* hydroxylated monoclinic HfO2(001), with 7.6 bridging OH per nm², then modified (OH replaced by F: 5.7 per nm²), recoil ejection of HfF from the surface, kick along the outward normal to the group HfF as a whole with ligands that it shared with its neighbours, which has 4 Hf-O, 1 Hf-F and 1 F-Hf bonds to the surface and whose Hf lies 1.16 Å below the highest atom, 1.06 nm² cell at 0 K: r2SCAN (remark: not checked against measurements) unrelaxed binding energy of HfF (cost of removal as a neutral unit, all atoms fixed) 20.67 eV